Calculated properties

C12H12CuN4O4 in C2/c by DFT-HSE06 -> sizes of the largest moments within atomic spheres (Cu) 0.74 μB
Ag3MnCl7 in Cm by DFT-HSE06 -> sizes of the largest moments within atomic spheres (Mn) 3.78 μB, sizes of the largest moments within atomic spheres (Ag) 0.17 μB, sizes of the largest moments within atomic spheres (Cl) 0.12 μB
RbPbCu2F8 in I-4 by DFT-HSE06 -> sizes of the largest moments within atomic spheres (Cu) 0.80 μB
Ba2NiFe10Sn2O22 in P-3m1 by DFT-HSE06 -> sizes of the largest moments within atomic spheres (Fe) 4.00 μB, sizes of the largest moments within atomic spheres (Ni) 1.66 μB, sizes of the largest moments within atomic spheres (O) 0.24 μB